PbCNi₃ (space group Pm3̄m) by PBE+SOC -> DOS near EF (about ±0.2 eV) 0.778 states/eV per atom
Heusler MnNi2Ge (space group Fm-3m) by DFT (PBE) -> DOS near EF (about ±0.2 eV) 0.668 states/eV per atom, mean Fermi speed 4.023 10⁵ m/s, spin polarization around the Fermi energy -25.50 %, max. atomic spin moment ms 3.269 μB
HfTi3Si2Ge2 (space group Pm), at 4.5 GPa by DFT-LDA -> DOS near EF (about ±0.2 eV) 0.268 states/eV per atom
BeCo₃O₄ (space group P3m1), on the lattice of BeMg3O4 by DFT (PBEsol) (remark: doubtful) -> DOS near EF (about ±0.2 eV) 0.884 states/eV per atom, spin polarization around the Fermi energy -71.70 %
Sr₂CrGeO₆ (space group Fm3̄m), on the lattice of Sr2CrSnO6 by r2SCAN+rVV10 -> DOS near EF (about ±0.2 eV) 0.412 states/eV per atom, spin polarization around the Fermi energy 98.31 %, max. atomic spin moment ms 2.258 μB
orthorhombic PtGe by rSCAN -> DOS near EF (about ±0.2 eV) 0.222 states/eV per atom
Bi2Te3-type In2Te3 (space group R-3m), +2.4% biaxial strain in the (0001) plane by PBE+D2 -> DOS near EF (about ±0.2 eV) 0.291 states/eV per atom
NiAs-type MoN (space group P6₃/mmc) by r2SCAN+rVV10 -> DOS near EF (about ±0.2 eV) 0.803 states/eV per atom, mean Fermi speed 3.642 10⁵ m/s
PtBi₂ (space group P3̄m1), started as P-3m1 by DFT-LDA -> DOS near EF (about ±0.2 eV) 0.596 states/eV per atom, energy relative to the Pa3̄ phase 49.69 meV per atom
Pd3Zn3SnGe (space group Pm), +3.6% biaxial strain in the (001) plane, other dimensions held by DFT (PBEsol) -> DOS near EF (about ±0.2 eV) 0.316 states/eV per atom, elastic strain energy 30.18 meV per atom, mean in-plane stress σ∥ (positive = tensile) 8.033 GPa
ordered Sn₀.₄Si₀.₁Ge₀.₅ (space group R3m) by r2SCAN meta-GGA -> DOS near EF (about ±0.2 eV) 0.079 states/eV per atom
In2BiF (space group P4/nmm) by r2SCAN meta-GGA -> DOS near EF (about ±0.2 eV) 0.242 states/eV per atom
Ta2W2MoC5 (space group C2), at 8 GPa by DFT (PBE) -> DOS near EF (about ±0.2 eV) 0.496 states/eV per atom
Ta (space group Im-3m), at 2 GPa by BLYP -> DOS near EF (about ±0.2 eV) 1.414 states/eV per atom, mean Fermi speed 5.779 10⁵ m/s, arithmetic mean of the Voigt and Reuss shear moduli 51.65 GPa, VRH-averaged elastic modulus E 142.4 GPa, second-order elastic constant C11 261.6 GPa, second-order elastic constant C12 162.0 GPa [observed: Ta (Im-3m) at ambient pressure: Young's modulus 186 GPa (bulk); Ta (bcc, Im-3m) at ambient pressure: shear modulus 69.2 GPa (polycrystal, 298 K), C11 261 GPa (single crystal, 300 K, adiabatic), C12 157 GPa (single crystal, 300 K, adiabatic)]
NiIn₂O₄ (space group I4/mmm) by r2SCAN+rVV10 -> DOS near EF (about ±0.2 eV) 0.100 states/eV per atom, spin polarization around the Fermi energy 27.39 %, max. atomic spin moment ms 1.449 μB
InBSb2 (space group P-4m2) by r2SCAN+D3(BJ) -> DOS near EF (about ±0.2 eV) 0.070 states/eV per atom
NiW (space group P4/mmm), on the lattice of NiFe by WC -> DOS near EF (about ±0.2 eV) 0.813 states/eV per atom, mean Fermi speed 4.966 10⁵ m/s, max. atomic spin moment ms 0.000 μB
Sn₅C₃ (space group Pmm2) by DFT (PBEsol) -> DOS near EF (about ±0.2 eV) 0.161 states/eV per atom
Ti₂IrPtSi₄ (space group Pm), +1% uniaxial strain along [010] by DFT (PBE) -> DOS near EF (about ±0.2 eV) 0.469 states/eV per atom, elastic strain energy 0.602 meV per atom, axial stress under uniaxial loading (tensile positive) 1.228 GPa
hcp Zn (space group P63/mmc) by r2SCAN+rVV10 -> DOS near EF (about ±0.2 eV) 0.171 states/eV per atom, mean Fermi speed 15.26 10⁵ m/s
VSnAs2Cl2 (space group P2/m), at 2 GPa by DFT-LDA -> DOS near EF (about ±0.2 eV) 0.568 states/eV per atom, spin polarization around the Fermi energy 26.66 %, max. atomic spin moment ms 0.434 μB
WRuIrCo (space group Pmmm) by LAK -> DOS near EF (about ±0.2 eV) 0.420 states/eV per atom, mean Fermi speed 5.162 10⁵ m/s
Co₂PtPd (space group Cmmm), +2% uniaxial strain along [001] by DFT (PBE) -> DOS near EF (about ±0.2 eV) 1.266 states/eV per atom, mean Fermi speed 2.953 10⁵ m/s, spin polarization around the Fermi energy -71.52 %, max. atomic spin moment ms 1.917 μB, axial stress under uniaxial loading (tensile positive) 5.271 GPa
TiCo2Al2 (space group I4mm) by DFT (PBE) -> DOS near EF (about ±0.2 eV) 0.712 states/eV per atom
Ni₄Hg₃Sn₃ (space group P2/m), -0.75% biaxial strain in the (001) plane by DFT (PBE) -> DOS near EF (about ±0.2 eV) 0.499 states/eV per atom, elastic strain energy 0.883 meV per atom, mean in-plane stress σ∥ (positive = tensile) -0.934 GPa
HfW₂MoN₄ (space group P3̄m1), +2.4% biaxial strain in the (11-20) plane by DFT (PBE) -> DOS near EF (about ±0.2 eV) 0.380 states/eV per atom
PbWSe₄ (space group P2/m) by vdW-DF -> DOS near EF (about ±0.2 eV) 0.337 states/eV per atom
ordered PbGe₀.₂₅Sn₀.₇₅ (space group P2), -1% uniaxial strain along [001] by DFT (PBEsol) -> DOS near EF (about ±0.2 eV) 0.173 states/eV per atom, elastic strain energy 0.397 meV per atom, axial stress under uniaxial loading (tensile positive) -0.311 GPa
CoFeNi₂ (space group P4mm) by r2SCAN meta-GGA -> DOS near EF (about ±0.2 eV) 0.726 states/eV per atom, mean Fermi speed 3.673 10⁵ m/s, spin polarization around the Fermi energy -65.27 %, max. atomic spin moment ms 2.906 μB
InPN₂ (space group P3m1) by DFT (PBE) -> DOS near EF (about ±0.2 eV) 0.229 states/eV per atom, mean Fermi speed 4.820 10⁵ m/s
Ni3In2Bi2 (space group C2/m), +3% biaxial strain in the (100) plane by optB88-vdW -> DOS near EF (about ±0.2 eV) 0.625 states/eV per atom
CsCl-type NiAl, +1.5% biaxial strain in the (111) plane, other dimensions held by DFT (PBEsol) -> DOS near EF (about ±0.2 eV) 0.424 states/eV per atom, mean Fermi speed 6.932 10⁵ m/s, elastic strain energy 6.520 meV per atom, mean in-plane stress σ∥ (positive = tensile) 6.051 GPa